BEEF-vdW predicts that MgAu2Sn (space group P4/mmm) has a density of states within about 0.2 eV of the Fermi level of 0.367 states/eV per atom. HSE06 hybrid DFT gives Ca2Au4ZnGaIn2 (space group C222) a density of states within about 0.2 eV of the Fermi level of 0.393 states/eV per atom. GGA-PBEsol predicts that Bi3PS2 (space group Immm, no. 71) has a density of states within about 0.2 eV of the Fermi level of 0.456 states/eV per atom. r2SCAN-L gives the tungsten niobium vanadium carbide WNb2VC4 (space group Pmm2, no. 25) a density of states within about 0.2 eV of the Fermi level of 0.778 states/eV per atom. DFT-LDA gives the zirconium copper germanide Zr2CuGe (space group P4/mmm, no. 123) (using the Ti2CuGe cell parameters) a density of states within about 0.2 eV of the Fermi level of 0.659 states/eV per atom. r2SCAN+rVV10 predicts that the strontium palladium germanide SrPdGe3 (space group I4mm, no. 107) has a density of states within about 0.2 eV of the Fermi level of 0.358 states/eV per atom. BEEF-vdW predicts that intermetallic HfScCu (space group P4/mmm, no. 123) (remark: doubtful: the average over energy may be far from the value at the Fermi level itself, and can even change the other way) has a density of states within about 0.2 eV of the Fermi level of 1.392 states/eV per atom. GGA-PBEsol gives intermetallic W2MnRu (space group Fm-3m, no. 225) a density of states within about 0.2 eV of the Fermi level of 1.397 states/eV per atom, a spin polarisation near the Fermi level of 42.28 % and a largest spin moment on one atom of 1.365 μB. optB86b-vdW predicts that the titanium hafnium silicide TiHfSi2 (space group Pmc21, no. 26) (using the TiNbSi2 cell parameters) has a density of states within about 0.2 eV of the Fermi level of 0.250 states/eV per atom. optB88-vdW gives intermetallic MgRuPdIn (space group F-43m, no. 216) (biaxially strained by -1.6% in the (111) plane) a density of states within about 0.2 eV of the Fermi level of 0.446 states/eV per atom, a mean Fermi velocity of 5.254 10⁵ m/s, an energy relative to the unstrained cell of 6.989 meV/atom and a mean in-plane stress, positive in tension of -4.419 GPa. GAM gives intermetallic Y3Ru2Ga (space group P4/mmm, no. 123) a density of states within about 0.2 eV of the Fermi level of 0.582 states/eV per atom. DFT-LDA predicts that the vanadium telluride VTe2 (space group P-3m1, no. 164) (shear strain of +1.2% between the [1-100] and [0001] directions) has a density of states within about 0.2 eV of the Fermi level of 0.845 states/eV per atom, a mean Fermi velocity of 3.036 10⁵ m/s, a largest spin moment on one atom of 0.000 μB and a spin polarisation near the Fermi level of 34.96 %. DFT-LDA predicts that Mo4Rh3Pt (space group Cmm2) has a density of states within about 0.2 eV of the Fermi level of 0.632 states/eV per atom. AM05 gives Sc3Ni2Zn (space group P4/mmm) a density of states within about 0.2 eV of the Fermi level of 0.668 states/eV per atom. rSCAN gives TiCu2Zn (space group Fm-3m) (on the lattice of ZrCu2Zn) a density of states within about 0.2 eV of the Fermi level of 0.449 states/eV per atom and a mean Fermi velocity of 4.402 10⁵ m/s. r2SCAN meta-GGA gives the titanium zirconium molybdenum nitride TiZr2MoN4 (space group P3m1, no. 156) a density of states within about 0.2 eV of the Fermi level of 0.353 states/eV per atom, a spin polarisation near the Fermi level of -7.35 % and a largest spin moment on one atom of 0.441 μB.